First-principles data

Q: What does SevenNet-0 (machine-learned potential) give for Ni5CrC2N2 in Cm (remark: doubtful: it relaxed to a cell whose proportions differ from the given one's by over 8%)?
A: The speed of sound (shear waves, polycrystal) is 1.958 km/s and the Debye temperature from elastic constants is 313.7 K.

Task: estimate the DFT (PBEsol) result for Ga2AgNaTe4 in I-4.
Answer: speed of sound (shear waves, polycrystal) 1.252 km/s and Debye temperature from elastic constants 133.4 K